{"compound": "SiH2I2* dissociation into SiH2I* and I* on Si-terminated NbSi2(10-12) with 9.1 preadsorbed Cl atoms per nm²", "system": "periodic surface cell of 1.53 square nanometres", "method": "rev-vdW-DF2", "remark": "the layer has a lower arrangement that the search missed; the surface itself rearranges; counts from the reactant's rearranged layer; the top may be too high, as its layer is in a higher form than the reactant's; the search may have missed a lower arrangement of the layer; may include a further rebuilding of the surface", "d_TS(I-Si), breaking bond [Å]": 2.88, "ν_imag of the transition state (magnitude, slab frozen) [cm^-1]": 47, "net Bader charge on the adsorbate in the activated complex [e]": -0.02, "ZPE correction to the forward barrier [eV]": -0.03}